Simulation summary

According to optB88-vdW//rev-vdW-DF2, the dissociation step *Ru(CH3)F4 → *RuF4 + *CH3 on the (0001) facet of Ru (remark: the same calculation in rev-vdW-DF2 missed its lab check; further bonds break past the saddle) has an activation barrier from the adsorbed reactant of 0.29 eV. At the optB88-vdW//rev-vdW-DF2 level, the reaction BO* → B* + O* on Mo(111) (remark: the same calculation in rev-vdW-DF2 missed its lab check) shows an activation barrier from the adsorbed reactant of 0.92 eV.